Formula & Case & Method & Remark & Result \\
\hline
TiN (100), bare & reaction [C2H6N]* + Mo(CO)6 → [C2H6N]Mo(CO)5* + CO at a full inhibitor layer of bis(dimethylamino)dimethylsilane (bound by SiMe2(NMe2)2 → SiC4H12N* + C2H6N*; 1.1 per nm²), 1.78 nm² cell, gas at 10 Pa & transition-state theory on r2SCAN+rVV10 & not checked against measurements; an unconfirmed saddle; with estimated vibrations & log10 of the frequency factor for reaction of the adsorbed molecule in s⁻¹ at 250 °C 13.1; log10(k/s⁻¹) from the adsorbed state at 250 °C -7.7 \\
clean (110) surface of molybdenum & reaction [C6H13S]* + MoO2Cl2 → Cl* + [C6H13S]MoO2Cl* at a full inhibitor layer of hexanethiol (bound by HexSH → C6H13S* + ½ H2; 5.9 per nm²), 1.54 nm² cell, gas at 10 Pa & transition-state theory on r2SCAN+rVV10 & not checked against measurements; from a constrained structure, not a true saddle; other bonds change too; the top may be a constrained point on the way into the layer; with estimated vibrations & log10 of the frequency factor for reaction of the adsorbed molecule in s⁻¹ at 400 °C 12.2; log10(k/s⁻¹) from the adsorbed state at 400 °C -4.6 \\
bare W(110) & reaction [C4H9S]* + Ru(tmm)(CO)3 → [C4H9S]Ru(tmm)(CO)2* + CO (Ru(tmm)(CO)3 = tricarbonyl(trimethylenemethane)ruthenium) at a full inhibitor layer of butanethiol (bound by BuSH → C4H9S* + ½ H2; 6.1 per nm²), 1.48 nm² cell, gas at 10 Pa & transition-state theory on r2SCAN+rVV10 & not checked against measurements; from a constrained structure, not a true saddle; with estimated vibrations & log10 of the frequency factor for reaction of the adsorbed molecule in s⁻¹ at 250 °C 10.3; log10(k/s⁻¹) from the adsorbed state at 250 °C -68.2 \\
amorphous Si$_3$N$_4$ film surface with NH$_2$ and NH site densities of 4.3 and 4.3 nm⁻², respectively & reaction [C8H17O3P]* + Ru(tmm)(CO)3 → [C8H17O3P]Ru(tmm)(CO)2* + CO (Ru(tmm)(CO)3 = tricarbonyl(trimethylenemethane)ruthenium) at a full inhibitor layer of octylphosphonic acid (bound by OctPO3H2 + NH2* → PC8H18O3* + NH3; 4.3 per nm²), 1.16 nm² cell, gas at 10 Pa & transition-state theory on r2SCAN+rVV10 & not checked against measurements; a structure isn't fully relaxed; energies may be too low, as the slab itself rearranged; from a constrained structure, not a true saddle; its edge-sharing tetrahedra may be unusually reactive; one patch of a glass that a learned potential made; other bonds change too; the slab has a lower form; with estimated vibrations & log10 of the frequency factor for reaction of the adsorbed molecule in s⁻¹ at 250 °C 13.5 \\
bare Cu(100) & reaction [C6H6N]* + Ru(EtCp)2 → EtCp* + [C6H6N]Ru(EtCp) (Ru(EtCp)2 = bis(ethylcyclopentadienyl)ruthenium) at a full inhibitor layer of aniline (bound by aniline → C6H6N* + ½ H2; 3.9 per nm²), 1.01 nm² cell, gas at 10 Pa & transition-state theory on r2SCAN+rVV10 & not checked against measurements; a higher saddle may lie on the way; a surface atom is drawn up, over an unknown barrier; an inhibitor lifts off the surface, over an unknown barrier; crowded by its periodic images; from a constrained structure, not a true saddle; the true top may be higher; with estimated vibrations & log10 of the frequency factor for reaction of the adsorbed molecule in s⁻¹ at 250 °C 13.7; log10(k/s⁻¹) from the adsorbed state at 250 °C -27.7 \\
bare Ru(0001) & reaction Ru(tmm)(CO)3 → Ru(tmm)(CO)3* (between the inhibitors; Ru(tmm)(CO)3 = tricarbonyl(trimethylenemethane)ruthenium) at a full inhibitor layer of (3-aminopropyl)triethoxysilane (bound by APTES → SiC9H22NO3* + ½ H2; 1.3 per nm²), 1.57 nm² cell, gas at 10 Pa & transition-state theory on r2SCAN+rVV10 & not checked against measurements; from a constrained structure, not a true saddle; the top may be a constrained point on the way into the layer; with estimated vibrations & log10 of the frequency factor for reaction of the adsorbed molecule in s⁻¹ at 250 °C 12.1; log10(k/s⁻¹) from the adsorbed state at 250 °C 8.8 \\
non-crystalline HfO$_2$ with 6.7 surface OH groups per square nanometer & reaction O-H* + HfCp(OMe)3 → O-Hf(OMe)3* + CpH (HfCp(OMe)3 = (cyclopentadienyl)trimethoxohafnium) at a full inhibitor layer of aniline (bound by aniline + OH* → C6H6N* + H2O; 4.2 per nm²), less one molecule per cell,, 1.19 nm² cell, gas at 10 Pa & transition-state theory on r2SCAN+rVV10 & not checked against measurements; a higher saddle may lie on the way; one patch of a glass that a learned potential made; the top may be a constrained point on the way into the layer; with estimated vibrations & log10 of the frequency factor for reaction of the adsorbed molecule in s⁻¹ at 250 °C 5.4; log10(k/s⁻¹) from the adsorbed state at 250 °C -0.3 \\
methylated amorphous SiO$_2$ with 2.8 Si-CH$_3$/nm² and 1.4 OH/nm² (model of SiOCH) & reaction O-[C3H9Si]* + Si(OH)(OtBu)3 → O-Si(OtBu)3* + [C3H9Si]OH (Si(OH)(OtBu)3 = tris(tert-butoxy)(hydroxy)silane) at a full inhibitor layer of (dimethylamino)trimethylsilane (bound by SiMe3(NMe2) + H* → SiC3H9* + C2H7N; 0.7 per nm²), 1.45 nm² cell, gas at 10 Pa & transition-state theory on r2SCAN+rVV10 & not checked against measurements; a higher saddle may lie on the way; from a constrained structure, not a true saddle; one patch of a glass that a learned potential made; the slab may have a lower form; with estimated vibrations & log10 of the frequency factor for reaction of the adsorbed molecule in s⁻¹ at 250 °C 12.1; log10(k/s⁻¹) from the adsorbed state at 250 °C -19.3 \\
unpassivated (010)-oriented NiSi (Pnma axes, with b the smallest lattice constant) & reaction Ru(EtCp)2 → Ru(EtCp)* + EtCp* (Ru(EtCp)2 = bis(ethylcyclopentadienyl)ruthenium) at a full inhibitor layer of butanethiol (bound by BuSH → C4H9S* + H*; 4.4 per nm²), 1.13 nm² cell, gas at 10 Pa & transition-state theory on r2SCAN+rVV10 & not checked against measurements; a structure isn't fully relaxed; a surface atom is drawn up, over an unknown barrier; from a constrained structure, not a true saddle; other bonds change too; the inhibitors move aside, over an unknown barrier; the slab has a lower form; with estimated vibrations & log10 of the frequency factor for reaction of the adsorbed molecule in s⁻¹ at 250 °C 13.0; log10(k/s⁻¹) from the adsorbed state at 250 °C -49.5 \\
Si(100)-(2×1), with one H on each dimer atom, carrying the product of Ru(dmbd)(CO)3 → Ru(dmbd)(CO)2* + CO & reaction Ru(dmbd)(CO)2* + H2 → Ru(dmbd)(CO)(H2)* + CO, 1.18 nm² cell, gas at 10 Pa & transition-state theory on r2SCAN+rVV10 & not checked against measurements; other bonds change too & log10 of the frequency factor for reaction of the adsorbed molecule in s⁻¹ at 250 °C 12.1; log10(k/s⁻¹) from the adsorbed state at 250 °C -6.3 \\